compound, system, theory, remark, "segregation energy relative to the equivalent site in bulk RuAl (negative if bound), most stable site [eV]"
P substituting for Al at the Σ9 (221)[1-10] symmetric tilt grain boundary in CsCl-type RuAl, 1.25 solute atoms per nm², r²SCAN, not checked against measurements, -0.63